| Crystal | Symmetry | Case | Functional | Computed smallest direct gap [eV] | Median of the optical transition energies [eV] |
|---|---|---|---|---|---|
| RhKGeS4 | Imma, no. 74 | in the unit cell of AgRhGeS4 | DFT-HSE06 | 2.378 | 5.767 |